Computed values

We ran DFT-HSE06 on Ag replacing Si (Ag_{Si}) in 3C-SiC (F-43m) (lowest-energy structure taken separately for each charge) (remark: the spin is unsure; not checked against measurements) and found that its relaxation volume for q = -1, E_F at the VBM is 9.1 Å³, its relaxation volume in charge state -1 with the Fermi level at the conduction band minimum is 9.5 Å³, its change in formation energy per unit tensile biaxial strain in the (001) plane for charge state -1 with the Fermi level at the valence band maximum is -176 meV/%, its strain derivative of the defect formation energy for uniaxial stress along [110] (tensile strain positive), charge state -1, E_F at the VBM, minimum over defect orientations is -117 meV/% and its upper limit over orientations of the formation energy vs. tensile strain slope, uniaxial stress along [110], charge -1, Fermi energy at the valence band edge is -68 meV/%. We ran DFT-HSE06 on F replacing O neighboring Cl replacing O (F_{O}–Cl_{O}) in α-Al2O3 (R-3c) (lowest-energy structure taken separately for each charge) (remark: not checked against measurements) and found that its relaxation volume in charge state 0 is 18.6 Å³, its slope of the defect formation energy versus biaxial strain in the (001) plane (tensile positive) for charge state 0 is -556 meV/%, its minimum ∂E_form/∂ε over orientations, uniaxial tension along [100] with lateral relaxation, charge state 0 is -261 meV/% and its rate of change of the formation energy with uniaxial-stress tensile strain along [100], q = 0, highest value over orientations is -128 meV/%. We ran DFT-r2SCAN on substitutional Zr (Zr_{C}) in diamond (C) (lowest-energy structure taken separately for each charge) and found that its relaxation volume for q = -1, E_F at the VBM is 16.8 Å³, its relaxation volume in charge state -1 with the Fermi level at the conduction band minimum is 16.0 Å³, its min. slope of formation energy vs. (001) biaxial tensile strain across orientational variants of the defect, q = -1, E_F = VBM is -888 meV/%, its (dE_f/dε_∥)_max over orientations, (001) biaxial strain, tension positive, q = -1, E_F = E_VBM is -763 meV/%, its strain derivative of the defect formation energy for uniaxial stress along [110] (tensile strain positive), charge state -1, E_F at the VBM, minimum over defect orientations is -438 meV/% and its upper limit over orientations of the formation energy vs. tensile strain slope, uniaxial stress along [110], charge -1, Fermi energy at the valence band edge is -376 meV/%. We ran DFT-r2SCAN on La on Zr's site next to N on O's site in monoclinic ZrO2 (P21/c) (in its lowest form at each charge) (remark: not checked against measurements) and found that its relaxation volume in charge state 0 is 13.5 Å³, its slope of the defect formation energy versus biaxial strain in the (001) plane (tensile positive) for charge state 0 is -232 meV/% and its strain derivative of the defect formation energy under uniaxial tension along [100], charge state 0 is -29 meV/%.